First-principles data

When an O atom (neighbours Ga at 1.84 Å (which has 3 O), Zn at 1.95 Å (5 O), Zn at 1.98 Å (5 O); 2.53 Å from the defect) at an O vacancy (charge 0; the missing O was bonded to 1 In, 1 Ga and 2 Zn; nearest metals Ga at 1.5 Å, Zn at 1.7 Å, In at 2.3 Å, Zn at 2.6 Å and Zn at 3.3 Å) in amorphous InGaZnO4 (1 eV broadening, energy scale calibrated to ZnO's measured peak) is calculated with r2SCAN with a full core hole (remark: such values missed their lab check; a learned potential made the glass), the onset of the O K-edge absorption (where the cross-section reaches 0.25 Mb) is 531.69 eV, the centroid of the O K-edge absorption (over 528 to 548 eV) is 538.76 eV, the peak energy of the O K-edge absorption (1st of 5 peaks) is 534.8 eV, the peak energy of the O K-edge absorption (2nd of 5 peaks) is 536.3 eV, the peak energy of the O K-edge absorption (3rd of 5 peaks) is 538.1 eV and the peak energy of the O K-edge absorption (4th of 5 peaks) is 541.5 eV.